{"formula": "Ga4PAsSb2", "sg": "Pmm2, #25", "case": "neutral Ga-on-P antisite (GaP), 32-atom supercell", "xc": "HSE06", "remark": "doubtful", "net spin moment of the cell [μB]": 0.000}
{"formula": "YCuSTe", "sg": "P21/c, #14", "xc": "SevenNet-0+D3(BJ) (machine-learned potential)", "bulk modulus [GPa]": 75}
{"formula": "In2S3", "sg": "Cmc21", "case": "sheet, 2 layers", "xc": "LDA", "electron affinity [eV]": 5.30}
{"formula": "MgLu2TiO6", "sg": "P21/c, #14", "case": "(010) slab, 5.5 Å thick film", "xc": "r2SCAN+rVV10", "theoretical smallest direct gap [eV]": 3.653}